Simulation summary

Task: estimate the DFT (r2SCAN) result for a (100) slab of Sc4SiPS2 (film thickness ~10 Å).
Answer: work function 3.7 eV

Task: estimate the DFT (LDA) result for a neutral Bi vacancy in Ca5Bi3 in P63/mcm (32-atom cell).
Answer: D(E) averaged from about 0.4 eV below to about 0.4 eV above EF 0.400 states/eV per atom

Task: estimate the DFT (r2SCAN) result for the (110) surface of Ca5Pd4Ag in P4/mmm (9.9 Å film).
Answer: mean nearest-neighbour distance 2.913 Å, geometric slab thickness excluding atomic radii 7.797 Å and separation of the closest pair of atoms 2.837 Å

Task: estimate the DFT (r2SCAN) result for Al substituting for In (site 3 of 3) in In3Ga3P2Sb4 in Cm (1 in 9).
Answer: lattice parameter a 14.40 Å, b 4.311 Å, unit-cell parameter c 12.23 Å, average of the 4 shortest interatomic distances from the doping site 2.566 Å and per-atom volume change ΔV/V0 -1.177 %

Task: estimate the DFT (PBEsol) result for the copper molybdate(1 1 0) surface in Cmcm (9.6 Å thick layer).
Answer: work function 5.0 eV

Q: What does DFT (PBEsol) give for YCo2Ga2 in I4/mmm?
A: The volume per atom is 16 Å3/atom.

Task: estimate the r²SCAN+SOC result for a neutral Ga vacancy (5-fold site) in SrAu2Ga2 in P4/nmm (30-atom cell).
Answer: D(E) averaged from about 0.4 eV below to about 0.4 eV above EF 0.420 states/eV per atom

Q: What does DFT (PBEsol) give for oxygen-site sulfur (site 1 of 2) in Ca5VO6 in C2/m (1-in-24 replacement) (remark: not the ground state)?
A: The ΔE_sub is 3.3 eV.

Task: estimate the DFT (r2SCAN) result for oxygen-site nitrogen in scheelite-type calcium molybdate (12.5% N substitution) (remark: doubtful: two programs disagree under PBEsol).
Answer: largest atomic spin magnetic moment 0.536 Bohr magnetons

Task: estimate the DFT (r2SCAN) result for aluminum-site zinc in Ta2WAl in P4/mmm (1-in-8 replacement).
Answer: lattice parameter a 3.327 Å, unit-cell parameter c 6.046 Å, average of the 14 shortest interatomic distances from the doping site 2.979 Å and per-atom volume change ΔV/V0 -0.310 %

Task: estimate the GAM result for a neutral gallium vacancy defect (site 3 of 4) in ordered GaSe0.75S0.25 in Pmc21 (32-atom supercell).
Answer: theoretical HOMO-LUMO energy gap ΔEHL 0.000 eV

Q: What does PET-OMAD-S (machine-learned potential) give for the Ta2Ge(1 0 0) surface in Pnma (10.2 Å thick layer)?
A: The surface energy γ is 3.0 J/m².

Q: What does DFT (r2SCAN) give for a neutral native zirconium interstitial in BaZrIr in P4/nmm (24-atom supercell)?
A: The largest atomic shift in the host crystal is 0.408 Å.

Task: estimate the optPBE-vdW result for the HfRh2Al5(1 0 0) surface in I4/mmm (4.1 Å thick layer).
Answer: D(E) averaged from about 0.2 eV below to about 0.2 eV above EF 0.811 states/eV per atom

Q: What does PET-OMAD-S (machine-learned potential) give for a neutral Se vacancy (site 1 of 2) in La5PSe4 in I4/mmm (30-atom cell, from the pure elements)?
A: The E_form is 3.8 eV.

Q: What does hybrid DFT (HSE06) give for a neutral phosphorus antisite on the silicon site (site 1 of 2) in PdSi3P4 in I-42m (32-atom supercell, referenced to the pure elements) (remark: doubtful: it includes the strain energy of another functional's geometry)?
A: The E_form is 1.8 eV.